We ran PBEsol on a (100)-oriented tetragonal BaIn$_{2}$Te$_{4}$ surface in I422 (slab thickness = 4.2 Å) and found that its IP is 5.44 eV.
When a (11$\bar{2}$0)-oriented rhombohedral CdZn$_{4}$Se$_{4}$Te surface in R3m (slab thickness = 6.1 Å) is calculated with SOGGA, the IP is 5.52 eV.
When a (100)-oriented orthorhombic GaAlBAs$_{3}$ surface in Imm2 (slab thickness = 9.4 Å) is calculated with HSE06, the IP is 5.07 eV.
We ran PBEsol+D3(BJ) on the (11-20) surface of BaSrPBr in R3m (6.8 Å film) and found that its IP is 3.08 eV.
When a nanosheet of trigonal Y$_{2}$GeCl$_{2}$ in P$\bar{3}$m1 (number of layers: 1) is calculated with r2SCAN+D3(BJ), the IP is 4.41 eV.
We ran rev-vdW-DF2 on a nanosheet of monoclinic Ga$_{4}$Se$_{3}$S in Cm (number of layers: 1) (remark: doubtful) and found that its IP is 6.16 eV.
When a (010)-oriented orthorhombic YScInN$_{3}$ surface in Pmmn (slab thickness = 7.1 Å) is calculated with SCAN+rVV10, the IP is 3.98 eV.
We ran LDA on a (111) slab of Mg$_{8}$SiSn$_{3}$ (thickness: approx. 12 Å) and found that its IP is 3.55 eV.
We ran HSEsol on a sheet of Nb2W2O11 in R-3m (2 layers) and found that its IP is 10.11 eV.
We ran r2SCAN+D3(BJ)-ATM on a nanosheet of germanium telluride (remark: doubtful) and found that its IP is 5.55 eV.
When a nanosheet of orthorhombic WMoS$_{3}$Se in Pmc2$_{1}$ (number of layers: 1) is calculated with LDA (remark: doubtful), the IP is 6.10 eV.
We ran r2SCAN on the (11-20) surface of In2Ga3PSb4 in R3m (4.3 Å film) and found that its IP is 5.21 eV.
When a nanosheet of MnPt$_{3}$O$_{8}$ is calculated with HISS, the IP is 9.08 eV.
We ran PBEsol on a (100)-oriented orthorhombic ScIn$_{3}$AlN$_{5}$ surface in Imm2 (slab thickness = 6.9 Å) and found that its IP is 4.99 eV.
We ran PBEsol on a (101)-oriented α-cristobalite silica surface in P4$_{1}$2$_{1}$2 (slab thickness = 8.2 Å) and found that its IP is 8.58 eV. Measurements on SiO2 (amorphous) find an ionisation energy of 9.4 eV.
We ran mBEEF on a (11$\bar{2}$0)-oriented trigonal RbCrSe$_{2}$ surface in P$\bar{3}$m1 (slab thickness = 7.6 Å) and found that its IP is 3.71 eV.